Within HSE06, Rb₂CuAuIBr₅ in Fmm2 is found to have a formation energy of -1.00 eV/atom. CoCr₂Te₄ in C2/m was studied in PBEsol, where its formation energy equals -0.11 eV/atom. Within PBEsol, Sc₂V₂As₃PO₁₆ in Cm is found to have a formation energy of -2.09 eV/atom. Within PBEsol, Cd₄FeOSe₄ in I4̄ is found to have a formation energy of -0.50 eV/atom. RuPd₂Ni₃GeSi₂ in Amm2 was studied in OFR2, where its formation energy equals -0.45 eV/atom. Within PBEsol, Cd₆SSe₂Te₃ in Cm is found to have a formation energy of -0.46 eV/atom. ZnIn2Se2S2 in Cmm2 was studied in PET-OMat-S (machine-learned potential), where its formation energy equals -0.62 eV/atom. V₃Cr₃Ge₂ in R32 was studied in PET-OMat-S (machine-learned potential), where its formation energy equals -0.27 eV/atom. In₂Sb₂TeS₅ in Cm was studied in rVV10, where its formation energy equals -0.41 eV/atom. MgScMoO₄ in Imma was studied in r2SCAN, where its formation energy equals -2.74 eV/atom. Within HSE06, KNaPH in P3m1 is found to have a formation energy of -0.36 eV/atom. Within r2SCAN, Mg₃Cd₂BeS₃Te₃ in Cm is found to have a formation energy of -0.96 eV/atom. Within r2SCAN, ZrTa₂C₃ in C2/c is found to have a formation energy of -0.87 eV/atom. MgCuPI in Pmm2 was studied in r2SCAN, where its formation energy equals -0.37 eV/atom. Within MACE-MPA-0 (machine-learned potential), Ru₃Co₅Ni₂ in Cm is found to have a formation energy of 0.12 eV/atom. Within r2SCAN+rVV10, CoPTe in P213 (remark: doubtful: it includes the strain energy of another functional's geometry) is found to have a formation energy of -0.28 eV/atom. BiSbSSe2 in P2/m was studied in rVV10, where its formation energy equals -0.37 eV/atom. alpha-TiPt was studied in HSE06 (remark: doubtful: it includes the strain energy of another functional's geometry), where its formation energy equals -1.05 eV/atom. Within PBEsol, MgCo4Sn6 in I-42m is found to have a formation energy of -0.20 eV/atom. Within MACE-MPA-0 (machine-learned potential), Bi₂SbAs₅Te₆ in Pm is found to have a formation energy of -0.05 eV/atom. Within LDA, PtNi₆ in R3̄ (remark: doubtful: it includes the strain energy of another functional's geometry) is found to have a formation energy of -0.01 eV/atom. Within SCAN, Pb₅CdS₆ in C2/m (remark: doubtful: it includes the strain energy of another functional's geometry) is found to have a formation energy of -0.63 eV/atom. Within PBEsol, BaGe₇As₃P₉ in P1 is found to have a formation energy of -0.17 eV/atom. BaSrTlInI6 in R3 was studied in r2SCAN, where its formation energy equals -1.58 eV/atom.